Simulation summary

Ag2GaAlO4 in I-4 by HSE12 -> conduction-band effective mass 0.33 m_0
SnGeS3 in R-3 by r²SCAN+rVV10 (remark: doubtful: it relaxed to a cell whose proportions differ from the given one's by over 8%) -> conduction-band effective mass 0.76 m_0
PbCdSSe in P3m1 by DFT-PBEsol (remark: doubtful) -> conduction-band effective mass 0.20 m_0
CdZn3S2Te2 in R3m by DFT-r2SCAN (remark: doubtful: the gap is so narrow that the bands may be inverted) -> conduction-band effective mass 0.12 m_0
KCu3SSe in P3m1 by DFT-r2SCAN -> conduction-band effective mass 0.38 m_0
La3YTeSe3At4 in Cm by HSE06+D3(BJ) (remark: doubtful) -> conduction-band effective mass 1.31 m_0
La8Se3S9 in Pm by DFT-r2SCAN -> conduction-band effective mass 0.49 m_0
ordered LiBa0.5Sr0.5Sb in P-4m2 by DFT (LDA) -> conduction-band effective mass 1.18 m_0
NaNCO in R3m by r²SCAN+rVV10 -> conduction-band effective mass 0.62 m_0
Ga4BNP4 in R3m by DFT-HSE06 -> conduction-band effective mass 0.19 m_0
ordered Ba0.5Sr0.5AgP in P-3m1 by DFT-r2SCAN (remark: doubtful) -> conduction-band effective mass 1.01 m_0
ordered Si0.25Ge0.75SSe in P1 by HSE06+D3(BJ) -> conduction-band effective mass 0.80 m_0